## rhombohedral Ba3MoO6 [No. 148], at 300 kelvin
r²SCAN results
50% thermal conductivity accumulation frequency at 100 nm grain size: 41 cm^-1
90% thermal conductivity accumulation frequency at 100 nm grain size: 118 cm^-1